{"formula": "Ca5MgBr12", "sg": "C2/m", "xc": "hybrid DFT (HSE06)", "theoretical band gap including spin-orbit coupling [eV]": 5.55}
{"formula": "SbP5O14", "sg": "Pnma", "xc": "DFT (r2SCAN)", "theoretical band gap including spin-orbit coupling [eV]": 5.31}
{"formula": "Ta5VMn4", "sg": "P4/mmm", "xc": "DFT (r2SCAN)", "theoretical band gap including spin-orbit coupling [eV]": 0.00}
{"formula": "WNiRh2", "sg": "Pmmn", "xc": "DFT (r2SCAN)", "theoretical band gap including spin-orbit coupling [eV]": 0.00}
{"formula": "Ca4AgAu5", "sg": "P4/mmm", "xc": "DFT (r2SCAN)", "theoretical band gap including spin-orbit coupling [eV]": 0.00}
{"formula": "YTi2Sn", "sg": "Cmcm", "xc": "DFT (r2SCAN)", "theoretical band gap including spin-orbit coupling [eV]": 0.00}
{"formula": "Ta2NbIr", "sg": "P42/mmc", "xc": "DFT (r2SCAN)", "theoretical band gap including spin-orbit coupling [eV]": 0.00}
{"formula": "Zr3Co2Sn3", "sg": "Cmcm", "xc": "DFT (r2SCAN)", "theoretical band gap including spin-orbit coupling [eV]": 0.00}
{"formula": "MgPt2", "sg": "Cmcm", "xc": "DFT (r2SCAN)", "theoretical band gap including spin-orbit coupling [eV]": 0.00}
{"formula": "Sb2As", "sg": "C2/m", "xc": "hybrid DFT (HSE06)", "theoretical band gap including spin-orbit coupling [eV]": 0.00}
{"formula": "Bi5Sb7", "sg": "Cm", "xc": "r2SCAN+rVV10", "theoretical band gap including spin-orbit coupling [eV]": 0.00}
{"formula": "Ca4Pt3Au", "sg": "P4/mmm", "xc": "DFT (r2SCAN)", "theoretical band gap including spin-orbit coupling [eV]": 0.00}
{"formula": "Ti2GaSb3", "sg": "P-4m2", "xc": "DFT (r2SCAN)", "theoretical band gap including spin-orbit coupling [eV]": 0.00}
{"formula": "AgTeSe2", "sg": "I4/mmm", "xc": "DFT (r2SCAN)", "theoretical band gap including spin-orbit coupling [eV]": 0.00}
{"formula": "K2Mg3AcF12", "sg": "R-3m", "xc": "DFT (r2SCAN)", "theoretical band gap including spin-orbit coupling [eV]": 0.00}
{"formula": "Ca3Ag2Au4", "sg": "C2/m", "xc": "DFT (r2SCAN)", "theoretical band gap including spin-orbit coupling [eV]": 0.00}